Simulation summary

Q: What does PBEsol give for diffusion of the pair of substitutional Sn and a vacancy on Si sites along the (110) twin boundary in MnP-type NiSi (remark: not checked against measurements)?
A: The segregation energy of the defect from the NiSi lattice interior (negative = trapped at the boundary) is -1.13 eV.